According to MACE-MPA-0 (machine-learned potential), Mg2SiGeO6 [R3, #146] has a formation energy of -2.5 eV per atom.
According to SevenNet-l3i5+D3(BJ) (machine-learned potential), InGe2NbO8 [I-4m2, #119] has a formation energy of -1.9 eV per atom.
According to PBE, Lu3AlO6 [Cm] (remark: doubtful: it includes the strain energy of another functional's geometry) has a formation energy of -3.2 eV per atom.
According to PBE, YScGeSiO7 [P1] has a formation energy of -2.9 eV per atom.
According to PBEsol, Hf4N3 [I4/mmm, #139] has a formation energy of -1.7 eV per atom.
At the SevenNet-0 (machine-learned potential) level, Zr2SiGe [Pmn21, #31] shows a formation energy of -0.9 eV per atom.
According to PBE, Na2MnCl4 [Pbam] has a formation energy of -1.5 eV per atom.
When SnO2 (tetragonal, P42/mnm) is measured, the formation enthalpy is -577.63 kJ/mol (298 K). According to MACE-MPA-0 (machine-learned potential), SnO2 (tin dioxide) [I4/m, #87] has a formation energy of -1.8 eV per atom.
At the PBEsol level, Ti3GeN4O2 [P1] shows a formation energy of -1.5 eV per atom.
According to PBEsol, a freestanding sheet of SnPt2S2Se4 has a formation energy of -0.4 eV per atom.
At the PET-MAD-S 1.6 (machine-learned potential) level, Sb4As3Br3 [C2/m, #12] (remark: doubtful: it includes the strain energy of another functional's geometry) shows a formation energy of -0.2 eV per atom.
According to PBE, In5GaAl2P6As2 [Cm, #8] has a formation energy of -0.3 eV per atom.
According to r²SCAN, CdMgZn2Se2Te2 [Cmm2, #35] (remark: doubtful: it includes the strain energy of another functional's geometry) has a formation energy of -0.8 eV per atom.
At the LDA level, tetragonal ETO shows a formation energy of -3.6 eV per atom.
At the r²SCAN level, PdNiGeSi [Pmc21, #26] shows a formation energy of -0.4 eV per atom.
At the PET-OMat-S (machine-learned potential) level, Fe2NiPt5 [I4/mmm, #139] shows a formation energy of -0.2 eV per atom.